| Crystal | Case | Method | Remark | Initial-state In 1s binding-energy shift (relative to its element's mean in the defect-free film) [eV] | Initial-state In 1s binding-energy shift (relative to the same atom without the defect) [eV] |
|---|---|---|---|---|---|
| InGaZnO4 in the amorphous phase | In atom (with a share of the trapped electrons; neighbours O at 2.10, 2.17 and 2.22 Å; nearest metal Ga at 2.57 Å; 5.11 Å from the defect) at an O vacancy holding one H (charge -1; as H on metal; the missing O was bonded to 1 In, 1 Ga and 2 Zn; nearest metals Zn at 1.9 Å, Zn at 2.1 Å, In at 2.7 Å, Ga at 2.7 Å and Zn at 3.1 Å) | r2SCAN | not checked against measurements; a learned potential made the glass; metals trap two of the electrons, and in HSE06 such forms are almost never as stable as charge +1; without the cell's charged background, about 0.2 eV higher per unit of positive charge; with the core hole its sign may differ | -0.06 | -0.48 |